| Compound | Symmetry | System | lab value | Functional | Remark | Result |
|---|---|---|---|---|---|---|
| IrCuO4 | Cmmm | - | - | MACE-MPA-0 (machine-learned potential) | - | shear modulus (Hill average) 40.90 GPa; Young's modulus (Hill average) 112.1 GPa; Poisson's ratio (Hill average) 0.371; longitudinal speed of sound in a polycrystal 4.946 km/s; transverse speed of sound in a polycrystal 2.242 km/s; elastic Debye temperature 339.7 K |
| ordered MgPt2Al0.5Ga1.5 | C2/c, no. 15 | - | - | PET-OMAD-S (machine-learned potential) | - | shear modulus (Hill average) 33.30 GPa; Young's modulus (Hill average) 91.63 GPa; highest zone-centre vibration of the computed cell 336.9 cm⁻¹; energy relative to the Fmm2 order 0.193 meV/atom; Poisson's ratio (Hill average) 0.376; longitudinal speed of sound in a polycrystal 3.960 km/s |
| diamond-cubic germanium | - | - | shear modulus 54.6 GPa, Young's modulus 130 GPa, C11 129.2 GPa (diamond, single crystal), C12 48.23 GPa (single crystal, 298 K), C44 67.1 GPa (single crystal, 298 K) | DFT-r2SCAN | - | shear modulus (Hill average) 54.09 GPa; Young's modulus (Hill average) 129.4 GPa; elastic constant C11 125.3 GPa; elastic constant C12 43.83 GPa; elastic constant C44 65.40 GPa |
| Al2Fe3Ge | R-3m, no. 166 | - | - | PET-OMat-S (machine-learned potential) | not the ground state | shear modulus (Hill average) 70.44 GPa; Young's modulus (Hill average) 179.7 GPa; elastic constant C11 238.7 GPa; elastic constant C12 76.68 GPa; elastic constant C13 73.14 GPa; elastic constant C33 281.1 GPa |
| MgSc2GeO6 | R3, no. 146 | keeping the MgSc2HfO6 lattice | - | DFT-r2SCAN | - | shear modulus (Hill average) 73.76 GPa; Young's modulus (Hill average) 182.2 GPa; elastic constant C11 253.6 GPa; elastic constant C12 94.26 GPa; elastic constant C13 41.19 GPa |
| ordered Zr1.5Ti0.5CSn | P3m1, no. 156 | - | - | PET-OMAD-S (machine-learned potential) | - | shear modulus (Hill average) 78.05 GPa; Young's modulus (Hill average) 193.7 GPa; elastic constant C11 222.6 GPa; elastic constant C12 75.06 GPa; elastic constant C13 73.79 GPa; elastic constant C33 231.3 GPa |
| Ir3RuCu2 | P4mm, no. 99 | - | - | SevenNet-l3i5 (machine-learned potential) | - | shear modulus (Hill average) 74.31 GPa; Young's modulus (Hill average) 196.7 GPa; elastic constant C11 318.9 GPa; elastic constant C12 122.0 GPa; elastic constant C13 157.3 GPa; elastic constant C33 198.1 GPa |
| Y2CoPt | P4/mmm, no. 123 | keeping the Y2CoNi lattice | - | SevenNet-l3i5 (machine-learned potential) | - | shear modulus (Hill average) 19.74 GPa; Young's modulus (Hill average) 56.00 GPa; elastic constant C11 157.3 GPa; elastic constant C12 85.87 GPa; elastic constant C13 95.88 GPa; elastic constant C33 162.7 GPa |
| Hf4Pd4TlInSb2 | I-4, no. 82 | - | - | PET-OMat-S+D3(BJ) (machine-learned potential) | - | shear modulus (Hill average) 58.54 GPa; Young's modulus (Hill average) 152.8 GPa; elastic constant C11 197.1 GPa; elastic constant C12 98.29 GPa; elastic constant C13 98.55 GPa; elastic constant C33 192.9 GPa |
| YGaBr6 | Fm-3m | - | - | AM05 | - | shear modulus (Hill average) 16.86 GPa; Young's modulus (Hill average) 43.14 GPa; elastic constant C11 76.94 GPa; elastic constant C12 10.31 GPa; elastic constant C44 10.29 GPa |
| TaW3Cu2 | Cmmm, no. 65 | - | - | MACE-MPA-0 (machine-learned potential) | - | shear modulus (Hill average) 76.45 GPa; Young's modulus (Hill average) 204.4 GPa; Poisson's ratio (Hill average) 0.337; longitudinal speed of sound in a polycrystal 4.443 km/s; transverse speed of sound in a polycrystal 2.205 km/s; elastic Debye temperature 297.9 K |
| NiAg2CuAl4 | P3m1, no. 156 | - | - | PET-OMat-S (machine-learned potential) | - | shear modulus (Hill average) 39.49 GPa; Young's modulus (Hill average) 105.6 GPa; elastic constant C11 173.4 GPa; elastic constant C12 95.99 GPa; elastic constant C13 63.70 GPa; elastic constant C33 181.7 GPa |
| C28F14S2 | P-1, no. 2 | - | - | rVV10 | - | shear modulus (Hill average) 4.06 GPa; Young's modulus (Hill average) 11.02 GPa; Poisson's ratio (Hill average) 0.357 |
| Sr3PtAl2InGe2 | Amm2, no. 38 | - | - | PET-OMAD-S (machine-learned potential) | - | shear modulus (Hill average) 40.85 GPa; Young's modulus (Hill average) 99.43 GPa; Poisson's ratio (Hill average) 0.217; longitudinal speed of sound in a polycrystal 4.264 km/s; transverse speed of sound in a polycrystal 2.563 km/s; elastic Debye temperature 297.2 K |
| Hf4Ru5Zn | P4/mmm | - | - | PET-MAD-S 1.6 (machine-learned potential) | - | shear modulus (Hill average) 90.92 GPa; Young's modulus (Hill average) 229.9 GPa; elastic constant C11 322.5 GPa; elastic constant C12 85.01 GPa; elastic constant C13 76.58 GPa; elastic constant C33 340.2 GPa |
| Mg5MnPt6 | Immm, no. 71 | - | - | SevenNet-0 (machine-learned potential) | not the ground state | shear modulus (Hill average) 41.66 GPa; Young's modulus (Hill average) 113.7 GPa; Poisson's ratio (Hill average) 0.365; longitudinal speed of sound in a polycrystal 4.059 km/s; transverse speed of sound in a polycrystal 1.872 km/s; elastic Debye temperature 250.9 K |
| CsRb2Ag3As2 | R-3m, no. 166 | - | - | PET-MAD-S 1.6 (machine-learned potential) | - | shear modulus (Hill average) 10.10 GPa; Young's modulus (Hill average) 26.43 GPa; elastic constant C11 35.52 GPa; elastic constant C12 13.84 GPa; elastic constant C13 16.95 GPa; elastic constant C33 41.47 GPa |
| Ta4VC4 | I4/m | - | - | MACE-MPA-0 (machine-learned potential) | - | shear modulus (Hill average) 153.1 GPa; Young's modulus (Hill average) 382.8 GPa; elastic constant C11 416.4 GPa; elastic constant C12 141.2 GPa; elastic constant C13 145.4 GPa; elastic constant C33 649.2 GPa |
| ordered Ga2Si1.5Ge0.5O7 | R-3m, no. 166 | - | - | MACE-MPA-0 (machine-learned potential) | - | shear modulus (Hill average) 113.2 GPa; Young's modulus (Hill average) 289.8 GPa; elastic constant C11 430.7 GPa; elastic constant C12 208.9 GPa; elastic constant C13 135.8 GPa; elastic constant C33 252.4 GPa |
| Ba3GeS4 | P4/mmm, no. 123 | - | - | PET-OMat-S (machine-learned potential) | - | shear modulus (Hill average) 23.44 GPa; Young's modulus (Hill average) 59.23 GPa; elastic constant C11 69.79 GPa; elastic constant C12 37.86 GPa; elastic constant C13 17.04 GPa; elastic constant C33 92.02 GPa |
| SrY2H8 | P4/mmm | - | - | SevenNet-l3i5 (machine-learned potential) | - | shear modulus (Hill average) 22.54 GPa; Young's modulus (Hill average) 57.18 GPa; elastic constant C11 61.24 GPa; elastic constant C12 35.41 GPa; elastic constant C13 22.97 GPa; elastic constant C33 86.15 GPa |
| Pd4Zn5 | I4/mmm, no. 139 | - | - | PET-OMat-S (machine-learned potential) | - | shear modulus (Hill average) 25.93 GPa; Young's modulus (Hill average) 72.41 GPa; elastic constant C11 138.3 GPa; elastic constant C12 102.2 GPa; elastic constant C13 107.9 GPa; elastic constant C33 136.8 GPa |
| B6PAs3Sb2 | P3m1 | - | - | DFT-PBEsol | - | shear modulus (Hill average) 109.6 GPa; Young's modulus (Hill average) 256.2 GPa; elastic constant C11 282.4 GPa; elastic constant C12 55.99 GPa; elastic constant C13 41.89 GPa |
| HfIr3 | Pm-3m, no. 221 | external pressure of 2 GPa | - | PET-OMAD-S (machine-learned potential) | - | shear modulus (Hill average) 155.2 GPa; Young's modulus (Hill average) 393.5 GPa; elastic constant C11 425.0 GPa; elastic constant C12 210.8 GPa; elastic constant C44 199.1 GPa; Poisson's ratio (Hill average) 0.268 |